Calculated properties

HSE06 run on HfZrO4 (Pc), Ta on Hf's site next to interstitial H, net spin 0 μB at charge -2 and 1 μB at charge -3 (remark: such values missed their lab check) finished: structural relaxation energy of the q = -2 state from the atomic positions of the q = -3 state = 0.79 eV, mean number of phonons emitted (Huang–Rhys factor) on relaxing in charge state -2 from the charge -3 geometry = 20, effective phonon energy ħΩ in charge state -2, along the -2/-3 configuration coordinate = 30 meV, structural relaxation energy of the q = -3 state from the atomic positions of the q = -2 state = 0.71 eV, mean number of phonons emitted (Huang–Rhys factor) on relaxing in charge state -3 from the charge -2 geometry = 18, effective phonon energy ħΩ in charge state -3, along the -2/-3 configuration coordinate = 29 meV
PBE0-D3(BJ)/SMD//B3LYP-D4 run on the aqueous cleavage of the Si-C bond of SiF3-CF3 (a cluster model of a low-k film, as made or after a plasma) by HF, 3 further explicit waters, etchant at 1 mol/L, associative path (remark: this method missed its lab check) finished: largest free energy barrier at 25 °C measured from the reactants or any preceding minimum = 121.3 kJ mol⁻¹, decadic logarithm of the Eyring–Polanyi rate per bond in s⁻¹ at 25 °C with etchant at 1 mol dm⁻³ = -8.5
r2SCAN+rVV10 run on zinc blende GaN with Be on 8.33% of the cation sites and Sn on 8.33% of the cation sites, stress-free, one quasi-random Ga40Be4Sn4N48 cell finished: CN_eff(Ga) = 4.0, mean bond length at Ga sites = 1.945 Å, CN_eff(Sn) = 4.0, mean bond length at Sn sites = 2.047 Å, CN_eff(Be) = 4.0, mean bond length at Be sites = 1.816 Å
HSE06 run on beta-Ga2O3 (C2/m), Zr on Ga's site next to a vacancy of Ga, on the Ga site with 4 O neighbours at a mean 1.84 Å and the Ga site with 4 O neighbours at a mean 1.84 Å, net spin 1 μB at charge -1 and 0 μB at charge -2, in a metastable form at charge -1 (remark: it has rearranged away from the named sites; one charge is never the lowest (negative U); the carrier changes its orbital on the way; such barriers missed their lab check, and real ones can be far lower) finished: height of the crossing point above the initial-state minimum in the configuration coordinate diagram, electron capture at q = -1 = 0.34 eV, Marcus-theory energy barrier to electron capture, initial charge -1 = 0.46 eV
rev-vdW-DF2 run on a-SiO2 with 4.1 surface OH sites per nm², band of the antisymmetric Si-O stretch of O bonded to two Si (mixed with the O-C stretch of CH3 bonded to O; one mode per cell) at the reacting site after the step O-H* + SiPh(OMe)3 → O-SiPh(OMe)2* + MeOH, 1.5 nm² cell (remark: such values missed their lab check in r2SCAN+rVV10; one small patch, and a learned potential made the glass; the product may have lower forms) finished: harmonic normal-mode frequency = 981 cm-1
r2SCAN on r2SCAN+rVV10 geometries run on pristine cobalt (0001) substrate, Hf atom (bonded to 4 I, and to 3 Co of the surface) of intact adsorbed HfI4, coverage 1.19 per nm² finished: Hf Bader charge (ground state) = 1.59 e, net Bader charge of the core-ionized hafnium atom, core-hole charge included = 1.15 e, on-site spin magnetic moment μs of Hf (ground state, no core hole) = -0.64 Bohr magnetons, site-resolved Hf spin moment after core-hole creation = -1.07 Bohr magnetons, increase in the adsorbate's Bader electron population with the core hole (an overestimate of the charge transfer) = 1.26
r2SCAN ΔSCF on r2SCAN+rVV10 geometries run on hydroxylated α-Al2O3(1-102), with 4.1 terminal OH and 4.1 bridging OH per nm², surface Al atom (bonded to 5 O, and to O of the adsorbate; 1.6 Å below the adsorbate-free surface's top heavy atom; one of 2 alike) beside reacted acetylacetone (enol) (split into C5H7O2 (on Al) and H (on O)), coverage 0.82 per nm² (remark: its calibration, in a metal, may not carry over; other products may be lower) finished: Al 2p3/2 BE (vs. E_vac of the adsorbate-free surface, one-point calibration to experiment) = 79.49 eV
HSE06 on r2SCAN geometries run on amorphous Ga-Zn mixed oxide with a molar Ga-to-Zn ratio of 1:2, O atom (bonded to 1 Ga and 2 Zn; 3.43 Å from the defect) at an O vacancy with one H 2.1 Å away (charge +1; as H on metal; the missing O was bonded to 3 Ga; the metals nearest to the vacant site are Ga at 1.9 Å, Ga at 2.2 Å, Ga at 2.4 Å, Zn at 2.6 Å and Zn at 2.7 Å) (remark: such values missed their lab check; a learned potential made the glass) finished: ¹⁷O NMR quadrupolar coupling parameter C_Q = 5.84 MHz
DD-RSH-CAM run on luzonite Ga3AlAs4 (P-43m), W on Al's site, an ordered alloy finished: zero-phonon line (ZPL) for hole capture at q = 0 = 1.09 eV, relaxation energy E_rel (hole capture, initial charge 0) = 0.07 eV, free-to-bound emission peak (radiative hole capture, initial q = 0) = 1.03 eV, emission bandwidth at 300 K for hole capture by a center of charge 0 = 0.14 eV
r2SCAN-D4/SMD//B3LYP-D4 with no outer waters run on the aqueous conversion of [Sn(C3H2O4)2(H2O)2] (octahedral, singlet, ligand bound by 4 carboxyl O) to [Sn(C3H2O4)(C3H3O4)(OH)(H2O)2] (octahedral, singlet, ligand bound by 3 carboxyl O, protonated at carboxyl O), balanced by liquid water; ligand, in any protonation state: malonate (remark: not checked against measurements) finished: standard Gibbs energy change (ΔG°, 25 °C) = 9.7 kJ mol⁻¹
r2SCAN+rVV10 run on clean In0.5Ga0.5As(110) surface, surface Ga atom (bonded to 3 As, and to N of the adsorbate; 0.6 Å below the adsorbate-free surface's top heavy atom) beside intact adsorbed aniline, coverage 0.69 per nm² (remark: the alloy is an ordered stand-in) finished: smallest bond length d(Ga–As) = 2.46 Å, longest Ga–As bond = 2.47 Å, interatomic distance of the Ga-N bond (substrate to adsorbate) = 2.21 Å
r2SCAN ΔSCF on r2SCAN+rVV10 geometries run on F/Si(100)-(2×1) (1 ML, one F per dimer atom), N atom (bonded to 2 C and Sn, and to Si of the surface) of intact adsorbed Sn(NMe2)4, coverage 0.85 per nm² (remark: its lab check passed, but had no case like this; at best metastable, as a reacted form is lower) finished: N 1s BE (vs. E_vac of the adsorbate-free surface, one-point calibration to experiment) = 405.38 eV
G₀W₀@r2SCAN + r2SCAN relaxation energies run on cubic La2O3 (Ia-3), In on La's site, on the 8a site with 6 O neighbours at a mean 2.45 Å (remark: r2SCAN misplaces the host's 4f levels; the host's gap may be too narrow; not converged with the cell's size; not checked against measurements) finished: (0/−2) level relative to the valence band maximum = 4.08 eV
rev-vdW-DF2//r2SCAN+rVV10 run on monoclinic HfO2(-111) bearing 2.3 terminal OH, 2.3 bridging OH and 2.3 H2O per nm² (hydroxylated), reaction O-H* + WF6 → O-WF5* + HF (first ligand exchange), 1.31 nm² cell (remark: not checked against measurements; includes a rearrangement of the surface) finished: ΔE_ads of the pre-reaction complex (negative when bound) = -2.05 eV
r2SCAN+rVV10 run on β-Si3N4(0001) slab terminated by 6.0 OH and 6.0 NH per square nanometer of surface, C atom (in C11H24HfN3; bonded to H, 2 C and Hf; one of 5 alike) of reacted HfCp(NMe2)3 (turned into C11H24HfN3 (with H from the slab, on O)), coverage 0.67 per nm² (remark: the surface is metastable, as it has a lower form; other products may be lower) finished: d_C-H = 1.08 Å, shortest C-C bond distance = 1.41 Å, d_max(C–C) = 1.42 Å, d_C-Hf = 2.52 Å, vertical distance above the highest heavy atom of the adsorbate-free surface = 2.3 Å
PBEsol + Kubo-Greenwood run on Ir (Fm-3m), randomly placed As atoms on Ir sites, 2.9 per 100 lattice sites, atoms at rest, averaged over directions (remark: spin-orbit coupling, which is left out, would probably raise it) finished: residual resistivity ρ0 = 14.5 micro-ohm cm, ratio of residual resistivity ρ0 to defect content = 5.0 μΩ cm per % of sites
transition-state theory on rev-vdW-DF2//r2SCAN+rVV10 run on clean aluminum (111) surface, reaction Cl* + SiH3* → SiH3Cl (ligand's removal by a reducing agent's fragment; following SiH3Cl → SiH3* + Cl*; the grafted Si is bonded to one Al of the surface), 1.10 nm² cell (remark: not checked against measurements; its electronic state is in doubt) finished: lg(k/s⁻¹) at 100 °C = -3.0, lg(k/s⁻¹) at 200 °C = 0.1, lg(k/s⁻¹) at 300 °C = 2.2, lg(k/s⁻¹) at 400 °C = 3.6
ωB97X-D3(BJ) run on vapor-phase ligand metathesis of InCl3 with SiH(CH3)3 giving InHCl2 and SiCl(CH3)3 finished: molar activation entropy from infinitely separated reactants along the singlet reaction path at 1 bar and 298 K = -163.7 J/(mol K), ZPE contribution to ΔH‡ relative to the separated reactants on the singlet surface = 1.2 kJ mol⁻¹
HSE06 ΔSCF run on a-Al2O3-coated a-InGa3Zn2O8, Al atom (bonded to 5 O at 1.76 to 2.04 Å; 2.2 Å from the defect's centre; 2.5 Å into the amorphous Al2O3 from the interface) at an O vacancy (charge +2; 1.9 Å into the amorphous Al2O3 from the interface) in a stack (remark: atoms' shifts narrowly missed their lab check; one small model of the interface; the frozen core made Al's shifts 12% off in test molecules) finished: ΔEB(Al 2p) relative to the same atom in the defect-free system = 1.25 eV
r2SCAN molecular dynamics run on pristine tungsten (110) surface, one impact of a neutral 50 eV Ar atom, incident at 75° from the normal, on a line that passes 1.83 Å from W at the top and 1.43 Å from W at the top, slab at 0 K (remark: one trajectory, not a mean) finished: Ar reflection angle (from the surface normal) = 74 deg, angular deflection of the scattered argon from its initial direction = 31 deg
binary-encounter-Bethe (BEB) theory on Hartree-Fock orbitals with an ωB97M-V threshold run on gaseous GeMe3(OCH2CF3), name: trimethyl(2,2,2-trifluoroethoxy)germane (remark: this method missed its lab check) finished: maximum total electron-impact ionization cross section = 18.9 Å²
r2SCAN run on a-In–Ga–Zn–O with cation ratio In:Ga:Zn = 2:3:1, O atom (bonded to 1 In, 1 Ga and 1 Zn at 1.83 to 2.11 Å), defect-free, quenched sample 3 (remark: such values missed their lab check; a learned potential made the glass) finished: ¹⁷O NMR quadrupolar coupling parameter C_Q = 5.07 MHz, quadrupolar asymmetry parameter ηQ = 0.41
PBE0-D3(BJ)//ωB97X-D3(BJ) run on the gas-phase dissociative electron attachment e⁻ + Hf(SiH3)(NMe2)3 → Hf(NMe2)3 + SiH3⁻ (remark: not checked against measurements) finished: thermochemical threshold at 0 K = 1.75 eV
HSE06 run on regular Hf-O bond in the near-interface region of HfO2 on the In-terminated (001) surface of InAs, 3.2 Å into the amorphous HfO2 from interface 1, the upper cation-terminated (001) face of InAs against HfO2, total charge 0, reaction: among the atoms of Hf-O + H2, a step that breaks In-O, In-O, O-Hf, O-Hf, Hf-O and H-H and forms In-O, In-H, O-Hf, O-H, O-Hf, Hf-O and Hf-O (remark: one path at one site in one model; not checked against measurements) finished: initial-state energy relative to the isolated neutral site and gas-phase H2 = 0.43 eV, energy of the reaction-path end point relative to the neutral site and H2 at infinite separation = 0.74 eV